Computed values

Compound; Case; Method; Remark; 0/-1 trap level above the silicon valence band edge [eV]; 0/-2 trap level above the silicon valence band edge [eV]; -1/-2 trap level above the silicon valence band edge [eV]
In_Si + H near the SiO₂/Si(001) interface (model 3); at a depth of 3.4 Å in the Si from interface 1; DFT-r2SCAN; "one site in one model; one charge is only metastable; the passivant doesn't stay bonded at the defect; its rebonding leaves an atom further out short of a bond; its depth differs with its charge; the same calculation in HSE06 missed its lab check"; 1.42; 1.14; 0.87